Computed values

B2CS [R3m, No. 160] (pressurized to 1.5 GPa) was studied in HSE06@PBE, where its theoretical energy gap equals 1.85 eV.
Within PBE, Ga3AlP3As [Amm2, No. 38] (+1.2% strain applied along the [100] axis) is found to have a theoretical energy gap of 1.19 eV.
Within PBE, WMoRuO9 [P4mm, No. 99] (-1% isotropic strain within the (110) plane) is found to have a theoretical energy gap of 0.00 eV.
Within PBE, Ba2SrTi3O9 [P3m1, No. 156] (-0.75% isotropic strain within the (001) plane) is found to have a theoretical energy gap of 2.27 eV.
GeSi5 [P3m1, No. 156] (pressurized to 2 GPa) was studied in PBEsol0, where its theoretical energy gap equals 1.72 eV.
GaAl2As3 [Imm2, No. 44] (uniaxial ε_[100] = -3.6%, ε⊥ = 0) was studied in mBJ, where its theoretical energy gap equals 1.83 eV.
Within PBEsol, KBiZr2O6 [C2/m, No. 12] is found to have a theoretical energy gap of 2.95 eV.
Within HSE06@PBE, In2AlGaO6 [R3, No. 146] is found to have a theoretical energy gap of 3.38 eV.
ordered Si0.3125Ge0.6875 [P3m1, No. 156] was studied in r2SCAN, where its theoretical energy gap equals 0.43 eV.
In the lab, GaP0.8As0.2 (alloy, F-43m) shows a band gap of 2.06 eV (polycrystal, indirect, photovoltaic and luminescence). Within HSE06@PBE, ordered GaP0.8As0.2 [Imm2, No. 44] is found to have a theoretical energy gap of 2.08 eV.
FeCo2NiB2 [Cm, No. 8] was studied in r2SCAN, where its theoretical energy gap equals 0.00 eV.
As2Te2S [R3m, No. 160] was studied in r2SCAN+rVV10, where its theoretical energy gap equals 0.50 eV.